Ti3SiC2 (P63/mmc), neutral Ti vacancy, the lowest of the inequivalent Ti sites, reconstructed, with one Si atom moved from its own site to a site of Ti, removed Ti referred to the pure element
functional: r2SCAN+rVV10 on rescaled r2SCAN geometries
remark: not checked against measurements
ΔE_f: 5.08 eV